First-principles data

β-Si3N4(0001) with 6.0 F per nm² and 6.0 NH per nm², recoil ejection of SiF from the surface, kick 50° from the outward normal at a random open azimuth to the group SiF as a whole, which has 3 Si-N bonds to the surface and whose Si lies 1.28 Å below the highest atom, 1.50 nm² cell at 0 K, one trajectory after a recoil of 27.73 eV by r2SCAN molecular dynamics -> change in SiF height from 0 to 7.63 fs 0.50 Å, change in SiF height from 0 to 16.32 fs 1.01 Å, change in SiF height from 0 to 26.3 fs 1.51 Å, change in SiF height from 0 to 38.73 fs 2.02 Å, change in SiF height from 0 to 53.32 fs 2.52 Å, change in SiF height from 0 to 70.2 fs 3.01 Å
Cl/Si(111) (initially one Cl atop each surface Si) with 2.6 × 10¹⁴ cm⁻² of the Cl replaced by F, recoil ejection of SiF from the surface, 7.731 eV center-of-mass recoil of SiF along the outward normal, with its Si atom 2.06 Å below the highest atom and 3 Si-Si bonds to the substrate, cell area 1.15 nm², T = 0 K, one trajectory by r2SCAN molecular dynamics -> change in SiF height from 0 to 9.38 fs 0.52 Å, change in SiF height from 0 to 19.9 fs 1.03 Å, change in SiF height from 0 to 33.34 fs 1.54 Å, change in SiF height from 0 to 49.5 fs 2.03 Å, change in SiF height from 0 to 67.37 fs 2.52 Å, change in SiF height from 0 to 86.85 fs 3.00 Å